Calculated properties

formula & symmetry & case & method & average volume per atom [Å3/atom] \\
\hline
Pd$_{7}$B$_{4}$ & C2/c & - & r2SCAN & 12.3 \\
I-WCu$_{2}$S$_{4}$ & - & - & r²SCANh & 22.4 \\
TaAlN$_{2}$ & P6$_{3}$/mmc & - & r2SCAN & 9.5 \\
V$_{2}$CuO$_{5}$ & P-1 & - & r2SCAN & 11.5 \\
Ra3SnSi3Se & C2/m & - & r²SCAN+rVV10 & 34.0 \\
In$_{6}$Sr$_{2}$BaO$_{12}$ & P-6 & - & r2SCAN & 13.7 \\
Hf$_{2}$MnN$_{4}$ & Pnnm & - & r2SCAN & 11.5 \\
WTi$_{2}$Cr$_{3}$O$_{16}$ & P2$_{1}$/m & - & r²SCAN+rVV10 & 13.4 \\
Co31Pt9Cu6Ge2 & Cm & - & r2SCAN & 11.9 \\
Cu$_{2}$Hf$_{4}$LiSi$_{4}$P$_{2}$Se$_{2}$Cl & I4/mmm & - & r²SCAN+rVV10 & 16.8 \\
BiInF8 & P-1 & - & HSE06+D3 & 15.6 \\
Y2SnSb & Cmcm & - & r2SCAN & 28.8 \\
W$_{4}$Nb$_{4}$Ta$_{14}$CsAs$_{4}$ & P4/mmm & - & r2SCAN & 19.9 \\
WYCa$_{5}$O$_{5}$NF$_{6}$ & P1 & - & r²SCAN+rVV10 & 13.7 \\
Mo$_{5}$Si & P4$_{2}$/mmc & NSP calculation & r2SCAN & 15.0 \\
NiTa & R-3m & - & r2SCAN & 13.9 \\